First-principles data

Calculations on TiIr2In (I4/mmm) with PBEsol yield a longitudinal speed of sound in a polycrystal of 4.994 km/s, a transverse speed of sound in a polycrystal of 2.615 km/s and an elastic Debye temperature of 349.7 K.

With PET-OMat-S (machine-learned potential), we obtain for CaPdTe (F-43m, no. 216) a longitudinal speed of sound in a polycrystal of 3.932 km/s, a transverse speed of sound in a polycrystal of 2.041 km/s and an elastic Debye temperature of 232.6 K.

With PBEsol, we obtain for Nb6C2N (P312, no. 149) a longitudinal speed of sound in a polycrystal of 7.375 km/s, a transverse speed of sound in a polycrystal of 4.048 km/s and an elastic Debye temperature of 563.5 K.

Calculations on Sc2IrGa (Fm-3m, no. 225) with PET-OMAD-S (machine-learned potential) yield a longitudinal speed of sound in a polycrystal of 4.714 km/s, a transverse speed of sound in a polycrystal of 2.389 km/s and an elastic Debye temperature of 309.4 K.

With PET-OMat-S (machine-learned potential), we obtain for Al2In2P3Sb (Pmm2, no. 25) a longitudinal speed of sound in a polycrystal of 5.065 km/s, a transverse speed of sound in a polycrystal of 2.834 km/s and an elastic Debye temperature of 318.9 K.

Calculations on Nb6PdPt (Pm-3, no. 200) with PBEsol yield a longitudinal speed of sound in a polycrystal of 5.571 km/s, a transverse speed of sound in a polycrystal of 2.841 km/s and an elastic Debye temperature of 369.7 K.

With PBEsol, we obtain for Rb4IBr3F4 (Amm2) a longitudinal speed of sound in a polycrystal of 2.772 km/s, a transverse speed of sound in a polycrystal of 1.375 km/s and an elastic Debye temperature of 152.9 K.

Calculations on Mg2ZnCdS4 (I-4, no. 82) with LDA+U yield a longitudinal speed of sound in a polycrystal of 5.325 km/s, a transverse speed of sound in a polycrystal of 2.519 km/s and an elastic Debye temperature of 303.3 K.

Calculations on Ta6TiVCo4 (Amm2, no. 38) with PBEsol yield a longitudinal speed of sound in a polycrystal of 4.882 km/s, a transverse speed of sound in a polycrystal of 2.299 km/s and an elastic Debye temperature of 315.1 K.

With PET-OMAD-S (machine-learned potential), we obtain for LiMgAs (F-43m, no. 216) a longitudinal speed of sound in a polycrystal of 5.648 km/s, a transverse speed of sound in a polycrystal of 3.348 km/s and an elastic Debye temperature of 410.8 K.

With PBEsol, we obtain for WTa2Mo3 (Cmm2) a longitudinal speed of sound in a polycrystal of 5.274 km/s, a transverse speed of sound in a polycrystal of 2.688 km/s and an elastic Debye temperature of 355.1 K.

With PET-MAD-S 1.6+D3(BJ) (machine-learned potential), we obtain for Fr2TlInCl6 (Fm-3m, no. 225) a longitudinal speed of sound in a polycrystal of 2.633 km/s, a transverse speed of sound in a polycrystal of 1.300 km/s and an elastic Debye temperature of 135.1 K.

Calculations on Rh3NiGa2 (Cmmm) with PBEsol yield a longitudinal speed of sound in a polycrystal of 5.370 km/s, a transverse speed of sound in a polycrystal of 2.475 km/s and an elastic Debye temperature of 353.5 K.

With PBEsol, we obtain for BaSr3Mg2Sb2As2 (Cm, no. 8) a longitudinal speed of sound in a polycrystal of 3.916 km/s, a transverse speed of sound in a polycrystal of 2.249 km/s and an elastic Debye temperature of 235.3 K.

With PBEsol, we obtain for Hf3ScTi4P4 (I4mm, no. 107) a longitudinal speed of sound in a polycrystal of 6.059 km/s, a transverse speed of sound in a polycrystal of 3.500 km/s and an elastic Debye temperature of 462.1 K.

With PBEsol, we obtain for CsKGa2S4 (I422, no. 97) a longitudinal speed of sound in a polycrystal of 3.660 km/s, a transverse speed of sound in a polycrystal of 2.054 km/s and an elastic Debye temperature of 232.7 K.

With PBEsol, we obtain for Ir7Cd (Fm-3m, no. 225) a longitudinal speed of sound in a polycrystal of 5.203 km/s, a transverse speed of sound in a polycrystal of 2.884 km/s and an elastic Debye temperature of 392.4 K.

With PBEsol, we obtain for RhPtZnCd (Pmmm, no. 47) a longitudinal speed of sound in a polycrystal of 4.382 km/s, a transverse speed of sound in a polycrystal of 2.035 km/s and an elastic Debye temperature of 276.8 K.

With WC, we obtain for LiMgHgAs (F-43m, no. 216) a longitudinal speed of sound in a polycrystal of 3.687 km/s, a transverse speed of sound in a polycrystal of 1.953 km/s and an elastic Debye temperature of 245.3 K.

Calculations on half-Heusler lanthanum platinum bismuthide (F-43m, no. 216) with PBEsol yield a longitudinal speed of sound in a polycrystal of 3.517 km/s, a transverse speed of sound in a polycrystal of 1.817 km/s and an elastic Debye temperature of 202.0 K.

Calculations on Pt9Al2Ga (P-3m1) with PBEsol yield a longitudinal speed of sound in a polycrystal of 4.675 km/s, a transverse speed of sound in a polycrystal of 2.404 km/s and an elastic Debye temperature of 328.0 K.

With PBEsol, we obtain for Ca2CuAuZn4Sn2 (Amm2, no. 38) a longitudinal speed of sound in a polycrystal of 3.698 km/s, a transverse speed of sound in a polycrystal of 1.684 km/s and an elastic Debye temperature of 207.5 K.

Calculations on Zr3As (Pm-3n, no. 223) with PET-OMat-S (machine-learned potential) yield a longitudinal speed of sound in a polycrystal of 4.537 km/s, a transverse speed of sound in a polycrystal of 2.209 km/s and an elastic Debye temperature of 270.2 K.

With PBEsol, we obtain for Cd4TeSe3 (P-43m, no. 215) a longitudinal speed of sound in a polycrystal of 3.479 km/s, a transverse speed of sound in a polycrystal of 1.613 km/s and an elastic Debye temperature of 174.7 K.